Computed values

Crystal & System & Functional & Remark & Fermi contact term for ¹¹⁵In [MHz] & ¹¹⁵In hyperfine coupling tensor principal component (smallest in magnitude) [MHz] & Second-strongest principal hyperfine coupling to the indium-115 nucleus [MHz] & ¹¹⁵In A-tensor principal value (largest by absolute value) [MHz] \\
\hline
a-InGaZnO4 (cooling rate 270 K/ps) & In atom (neighbours O at 2.03, 2.18, 2.19, 2.20, 2.23 and 2.28 Å; nearest metal Ga at 3.11 Å; 4.41 Å from the defect) at an O vacancy with one H 3.7 Å away (charge 0; as H on metal; the missing O was bonded to 2 In and 1 Ga; the metals nearest to the vacant site are In at 2.0 Å, Zn at 2.2 Å, Zn at 2.6 Å, Zn at 2.7 Å and Ga at 2.9 Å) & r²SCAN & not checked against measurements; a learned potential made the glass; it may ionize in a larger cell; this method's Ga and In couplings were 30 to 70% too small in two measured radicals; the isotropic part lacks core polarization & 119 & 116 & 116 & 124 \\